Computed values

compound	space group	system	method	remark	result
reaction cyclo[C(CH3)CH2CH2CHCH]* → MeCpH* + H* on Si-terminated HfSi(210) (axes b < c < a)	-	MeCpH: 1-methylcyclopentadiene	r2SCAN+rVV10//rev-vdW-DF2	the same calculation in rev-vdW-DF2 missed its lab check	activation barrier from the adsorbed reactant 0.63 eV
β-Ga2O3	-	Li_Ga-Fe_Ga complex, charge 0, spin 5/2, on the Ga site with 4 O at a mean 1.84 Å and the Ga site with 6 O at a mean 2.00 Å, about C1 symmetry, nucleus: Ga with 6 O at 1.92 to 2.09 Å, 5.61 Å from the atom with the most spin	PBEsol on HSE06 geometries	not a gapped ground state in this method	quadrupole coupling eQVzz/h of ⁶⁹Ga 10.8 MHz; net spin on the atom (in its Voronoi cell) -0.005 electrons
amorphous In-Ga oxide (In:Ga = 1:2)	-	O atom (neighbours Ga at 1.75 Å (which has 3 O), In at 2.15 Å (5 O), In at 2.26 Å (7 O); 2.79 Å from the defect) at an O vacancy (charge +2; the missing O was bonded to 2 Ga; nearest metals Ga at 2.2 Å, Ga at 2.7 Å, Ga at 2.9 Å, In at 3.4 Å and In at 3.5 Å), 1 eV broadening, energy scale calibrated to ZnO's measured peak	LAK with a full core hole on r2SCAN geometries	not checked against measurements; a learned potential made the glass	peak cross-section of the O K-edge absorption (1st of 7 peaks) 0.47 Mb; peak cross-section of the O K-edge absorption (2nd of 7 peaks) 0.76 Mb; peak cross-section of the O K-edge absorption (3rd of 7 peaks) 0.84 Mb; peak cross-section of the O K-edge absorption (4th of 7 peaks) 0.51 Mb; peak cross-section of the O K-edge absorption (5th of 7 peaks) 0.67 Mb; peak cross-section of the O K-edge absorption (6th of 7 peaks) 0.49 Mb
splitting of surface-bound ScCl3 into surface-bound ScCl2 and Cl on the Al/Sc-terminated (111) face of Al3Sc already carrying 8.6 CH3 adsorbates per square nanometer	-	1.16 nm² cell	rev-vdW-DF2	this method missed its lab check on clean surfaces' barriers; any barrier to entering the layer is left out; only an estimate, as no saddle converged	energy of the transition state relative to the gas-phase reactant 0.21 eV
gaseous Zn(NMe2)2	-	name: bis(dimethylamido)zinc	binary-encounter-Bethe (BEB) theory on G0W0 levels//ωB97X-D3(BJ)	not checked against measurements	electron energy at the peak of the ionization cross section 78 eV
Pt(110)/P21/c-ZrO2(001)/Pt(110) heterostructure in short circuit	-	8 cation planes thick, clamped to the polar phase's lattice, twofold axis a along the polar phase's long axis, fcc Pt strained to fit the film, abrupt single-domain model	r2SCAN+rVV10	not checked against measurements	lower principal strain of the electrode to fit the film (positive if tensile) -5.3 %; higher principal strain of the electrode to fit the film (positive if tensile) -3.6 %
RuCl4···N2H4 precursor complex on the gas-phase oxidative-addition pathway to Ru(NH2)2Cl4	-	singlet	ωB97X-D3(BJ)	spin-contaminated	total Hirshfeld charge on the first reactant's atoms -0.22 e
a free-standing (211) film of 5 cation layers cut from antipolar orthorhombic (Pbca) Hf0.5Zr0.5O2	-	indexed on a 10.0 × 5.2 × 5.1 Å cell, Hf and Zr in alternate planes, at -3% biaxial strain, bare	r2SCAN+rVV10	not checked against measurements	mean bond length of O bound to 2 cations (at the face with the lower vacuum level) 2.00 Å; mean Bader charge of O bound to 2 cations (at the face with the lower vacuum level) -1.26 e; mean bond length of O bound to 3 cations (at the face with the lower vacuum level) 2.14 Å; mean Bader charge of O bound to 3 cations (at the face with the lower vacuum level) -1.33 e; mean bond length of O bound to 4 cations (at the face with the lower vacuum level) 2.17 Å; mean Bader charge of O bound to 4 cations (at the face with the lower vacuum level) -1.35 e
InAl3P4	P-43m, no. 215	Be_In, an ordered alloy	r2SCAN	-	Bader charge of the Be atom (defect charge -1) 1.61 e
amorphous In-Zn-O with In:Zn = 1:5	-	O atom (bonded to 4 Zn; 3.27 Å from the defect) at interstitial H (charge -1; as a hydroxyl; nearest metals Zn at 2.4 Å, Zn at 2.5 Å, Zn at 2.7 Å, Zn at 2.8 Å and In at 2.8 Å)	HSE06 on r2SCAN geometries	such values missed their lab check; a learned potential made the glass; it may ionize in a larger cell; metals trap two of the electrons, and in HSE06 such forms are almost never as stable as charge +1; includes a lasting rearrangement of the glass	quadrupole coupling C_Q of ¹⁷O 2.66 MHz
vdW bilayer of In2Te3 with α-In2Se3-type layers stacked AbBcA BaCcB and their four-coordinate sides pointing away from each other	-	sites lettered from the bottom, anions in capitals	HSE06-D3(BJ) on r2SCAN+rVV10 geometries	not checked against measurements; a layer's own planes slip at some shifts, so it may keep its form only by symmetry	electrostatic potential step (vacuum above minus below) 47.0 mV
Hf/N-terminated HfN(100) with adsorbed cyclo-C(CH3)CH2CH2CH2CH	-	-	rev-vdW-DF2	this method missed its lab check	adsorption energy (negative if bound) -1.02 eV; formation energy (against CH4(g) and H2(g)) 4.23 eV
monoclinic HfO2	P2_1/c, no. 14	In_Hf-F_O complex, on the O site with 3 Hf neighbours at a mean 2.08 Å, net spin 1 μB at charge -1 and 0 μB at charge -2	DD-r2SCAN	one charge is never the lowest (negative U); it has rearranged away from the named sites	transition level above valence band (-1/-2) 5.14 eV; transition level below conduction band (-1/-2) 1.44 eV
the reaction Al(C2H5)2(EtCp)* → Al(C2H5)(EtCp)* + C2H5* on Al/Ir-terminated IrAl(110)	-	-	r2SCAN+rVV10//rev-vdW-DF2	the same calculation in rev-vdW-DF2 missed its lab check; an adsorbate's ring lies on the surface, and has nearly left its metal	activation barrier from the adsorbed reactant 0.49 eV
amorphous In-Ga-Zn oxide (In:Ga:Zn = 1:2:1)	-	O atom (bonded to 1 In and 2 Ga; 2.12 Å from the defect) at interstitial H (charge +1; as a hydroxyl; nearest metals Ga at 2.4 Å, Zn at 2.6 Å, Ga at 2.7 Å, Ga at 3.3 Å and In at 3.4 Å)	LAK on r2SCAN geometries	such values missed their lab check; a learned potential made the glass; the sign means little, as η is near 1	quadrupole coupling C_Q of ¹⁷O -3.56 MHz
Pt on Ta's site in amorphous Ta4N	-	mean over sites	RPBE on r2SCAN geometries	not checked against measurements; a learned potential made the glass	substitution energy (against bulk Pt and bulk Ta) -0.25 eV
α-PbO2-phase TiO2 with 1 Bi on the Ti sublattice and 1 F on the O sublattice per 16-f.u. supercell	-	lowest arrangement found, stress-free, space group P1	r2SCAN+rVV10	not checked against measurements; the α-PbO2-type cell's phonons weren't tested	mean bond length of Ti 1.938 Å; effective coordination number of Ti 5.4; mean bond length of Bi 2.266 Å; effective coordination number of Bi 6
perovskite-type CaTiO3 in which neodymium replaces 1 of the calcium atoms and aluminum replaces 1 of the titanium atoms in 8 formula units	-	one quasi-random cell, stress-free, space group P1, pseudocubic axes a ≤ b ≤ c	PBEsol on r2SCAN+rVV10 geometries	not checked against measurements	mean Born effective charge of O along a -2.98 e; mean Born effective charge of O along b -3.00 e; mean Born effective charge of O along c -2.97 e
ZrC	Fm-3m, no. 225	Sc impurity, rich limits set by the pure elements or spontaneous vacancies, ignoring other compounds	optB86b-vdW on r2SCAN geometries	the same calculation in r2SCAN missed its lab check; this route is in doubt	equilibrium activation energy of diffusion by Zr vacancies, from its most stable site (Zr-rich) 12.18 eV; equilibrium activation energy of diffusion by Zr vacancies, from its most stable site (C-rich) 10.99 eV
amorphous In-Ga-O with In:Ga = 1:1	-	O atom (neighbours Ga at 1.80 Å (which has 4 O), In at 2.05 Å (5 O), In at 2.21 Å (6 O)), defect-free, quenched sample 8, 1 eV broadening, energy scale calibrated to ZnO's measured peak	LAK with a full core hole on r2SCAN geometries	such values missed their lab check; a learned potential made the glass	onset of the O K-edge absorption (where the cross-section reaches 0.25 Mb) 532.00 eV; centroid of the O K-edge absorption (over 528 to 548 eV) 538.71 eV; peak energy of the O K-edge absorption (1st of 3 peaks) 533.9 eV; peak energy of the O K-edge absorption (2nd of 3 peaks) 537.8 eV; peak energy of the O K-edge absorption (3rd of 3 peaks) 540.1 eV
unpassivated Ge(111)-2×2 surface with germanium adatoms	-	reaction SnCl4(g) → SnCl3* + Cl* (dissociative adsorption; SnCl3 goes to the Ge rest atom and Cl to the Ge adatom) at an adatom and the nearest rest atom (bare Ge and bare Ge), 1.66 nm² cell	RPBE//r2SCAN+rVV10	not checked against measurements	adsorption energy before reaction (negative if bound) -0.07 eV; reaction energy (from the separated reactants to the product) -1.03 eV
SiCl4* → SiCl3* + Cl* on I-precovered, Si-terminated tetragonal MoSi2(112) (5.6 I/nm²)	-	1.24 nm² cell	harmonic transition-state theory on RPBE//rev-vdW-DF2	the surface itself rearranges; the barrier may be too high, as the path starts above the reactants' lowest state; the layer rearranges into a higher form than its reference, and a lower one may exist; the search may have missed a lower arrangement of the layer; may be too fast, as any rise to the separated fragments isn't counted; the reactant is unbound in this method, so this means little	log10 of the forward rate constant in s⁻¹ (200 °C) -27.6; log10 of the forward rate constant in s⁻¹ (300 °C) -20.7; log10 of the forward rate constant in s⁻¹ (400 °C) -15.8
the third transition state in the aqueous cleavage of the Si-O bond of SiF3-OAl(OH)3⁻ (a cluster model of a silicate of Al) by HF with H3O⁺	-	3 further explicit waters, etchant at 1 mol/L, its parts already together, associative path; at this point: Si-O forms	B3LYP-D4/C-PCM	-	Si-O distance (bond to the leaving group) 1.725 Å; magnitude of the imaginary frequency 74 cm-1; Si-O distance (forming bond) 2.898 Å; angle between the forming bond and the bond to the leaving group 72 degrees
α-cristobalite SiO2(101) with 4.9 single silanols per nm²	-	band of the wag of CH2 bonded to C and N (mixed with the twist of CH2 bonded to C and N; 2 modes per cell) at the reacting site after the step O-SiMe3* + SiH2(NEt2)2 → O-SiH2(NEt2)* + SiMe3(NEt2) (earlier: SiMe3(NMe2) binds at O-H and loses NMe2 as HNMe2), 1.6 nm² cell	PBEsol	not checked against measurements; the product may have lower forms; rough, from few k-points	infrared intensity (per cell, summed over both in-plane directions) 3.1 km/mol